crystal  space group  functional  remark  energy of mixing ΔE_mix (reference states: In3NAsSb and In3NPSb, both in space group P3m1) [meV atom⁻¹]
monoclinic In6N2AsPSb2  Cm  LDA  doubtful: it includes the strain energy of another functional's geometry  0.045